Simulation summary

rev-vdW-DF2 gives WNbS4 [Pmma, No. 51] (remark: doubtful) a density of states within about 0.4 eV of the Fermi level of 0.432 states/eV per atom.